Computed values

At the r2SCAN ΔSCF level, a Ga–Be defect pair (GaAs–BeGa) in zinc-blende gallium arsenide (charge -1, atom: Be with 3 As at 2.21 Å, part of the defect) (remark: such values missed their lab check, which had only other elements; one k-point can split like atoms by about 0.3 eV; functionals differ on Be's initial-state shifts) shows a Be 1s initial-state CLS vs. Be_Ga (q = -1) of 0.39 eV and a Be 1s XPS shift due to final-state effects (referenced to beryllium substituting for gallium in the -1 charge state) of 0.10 eV.

At the r2SCAN ΔSCF level, an O–Be defect pair (OC–BeC) in diamond (carbon) (charge -2, atom: Be with 1 O at 1.59 Å and 3 C at 1.64 to 1.65 Å, part of the defect) (remark: such values missed their lab check, which had only other elements; one k-point can split like atoms by about 0.3 eV; functionals differ on Be's initial-state shifts) shows a Be 1s initial-state CLS vs. Be_C (q = -2) of 1.48 eV and a Be 1s XPS shift due to final-state effects (referenced to beryllium substituting for carbon in the -2 charge state) of 0.23 eV.